Simulation summary

LDA on PBEsol geometries run on Cu (space group Fm-3m), randomly placed interstitial H atoms, 5.8 per 100 lattice sites finished: DOS at EF = 0.28 states/(eV atom)
DFT (PBEsol) run on amorphous Ta36Si54N10, melt-quenched (remark: a learned potential made the glass) finished: DOS at EF = 0.42 states/(eV atom)